We ran DFT-PBEsol on interstitial N at the Σ7 (321)[-111] symmetric tilt grain boundary in CsCl-type RuAl (A = 1.00 nm² per solute) (remark: not checked against measurements) and found that its segregation energy from an interstitial site in bulk RuAl (negative if bound) (most stable site) is -0.79 eV. When the RuAl(110)/Ti(0001) coincidence interface containing interstitial carbon (1 solute per 1.26 nm², 10:18 surface unit cell match, twist angle 5.3°, Ti strain -2.2% and -4.2%) is calculated with DFT-PBEsol (remark: not checked against measurements; an idealized interface, with no sites tried inside the Ti), the segregation energy from an interstitial site in bulk RuAl (negative if bound) (most stable site) is -1.64 eV. We ran RPBE on interstitial N at the coincidence interface of RuAl(110) with N-terminated TiN(111) (A = 1.64 nm² per solute, coincidence lattice of 13:21 surface meshes, azimuthal rotation 11.3°, TiN strained by 1.7% and -1.2%) (remark: not checked against measurements; an idealized interface, with no sites tried inside the TiN) and found that its segregation energy from an interstitial site in bulk RuAl (negative if bound) (most stable site) is -0.21 eV. When interstitial hydrogen at the coincidence boundary between RuAl(110) and the Si-terminated (111) surface of 3C-SiC (A = 1.64 nm² per solute, coincidence lattice of 13:20 surface meshes, azimuthal rotation 16.1°, SiC strained by 0.8% and -1.3%) is calculated with DFT-PBEsol (remark: not checked against measurements; an idealized interface, with no sites tried inside the SiC), the segregation energy from an interstitial site in bulk RuAl (negative if bound) (most stable site) is -0.71 eV.